Simulation summary

Calculations on cubic Pt₇Co (Fm3̄m) with HSE06 yield an electronic DOS in a window of about ±0.4 eV centered on the Fermi energy of 0.577 states/eV per atom, a spin polarisation near the Fermi level of -26.24 % and a largest atomic spin magnetic moment of 2.526 μB.
With PBEsol, we obtain for substitutional Zr on the Sr site in orthorhombic Sn₄Cu₃PdSr₂ (C222) (1 in 6) an electronic DOS in a window of about ±0.4 eV centered on the Fermi energy of 0.436 states/eV per atom.